corundum (aluminum oxide), Cl_O-N_O pair, charge +2
functional: DFT-r2SCAN
Bader charge of Al (one atom 1.9 Å from the defect's centre): 2.47 e
Bader charge of Al (one atom 2.3 Å from the defect's centre): 2.50 e
Bader charge of Al (one atom 2.4 Å from the defect's centre): 2.50 e
Bader charge of O (one atom 2.4 Å from the defect's centre): -1.65 e
Bader charge of O (mean over 3 atoms 2.5 Å from the defect's centre): -1.66 e
Bader charge of Al (one atom 2.6 Å from the defect's centre): 2.50 e

clean NiAl(110) surface, surface Al atom (bonded to 6 Ni and 4 Al, and to C of the adsorbate; level with the adsorbate-free surface's top heavy atom) beside intact adsorbed CH2, coverage 1.08 per nm²
functional: r2SCAN on r2SCAN+rVV10 geometries
Bader charge of Al (ground state): 1.82 e
Bader charge of Al (with the core hole, counting its charge): 0.40 e

clean RuAl(110) surface, surface Al atom (bonded to 6 Ru and 4 Al, and to Cl of the adsorbate; 0.1 Å below the adsorbate-free surface's top heavy atom) beside reacted TaCl5 (split into Cl4Ta (on Al and Ru) and Cl (on Al and Ru)), coverage 1.00 per nm²
functional: r2SCAN on r2SCAN+rVV10 geometries
remark: other products may be lower
Bader charge of Al (ground state): 1.91 e
Bader charge of Al (with the core hole, counting its charge): 0.60 e

wurtzite aluminum nitride (space group P6_3mc, no. 186), Ru_Al, charge +1, atom: Al with 4 N at 1.88 to 1.96 Å, 4.8 Å from the defect
functional: DFT-r2SCAN
Bader charge of Al (ground state): 2.40 e
change in the Bader charge of Al (from the perfect crystal): 0.00 e